First-principles data

rhombohedral TiNb3C3 (space group R3m), neutral missing C atom (site 2 of 3), supercell size: 28 atoms, reference: pure elements by PET-OMat-S (machine-learned potential) -> E_f 1.75 eV
orthorhombic Zr3Ge2SiN8 (space group Imm2), neutral missing N atom (next to 1 Ge and 3 Zr), 28 atoms per supercell by DFT-LDA (remark: doubtful: the moment doesn't fit the electron count, so bands are partly filled on this k-mesh) -> calculated energy gap between occupied and unoccupied states 0.000 eV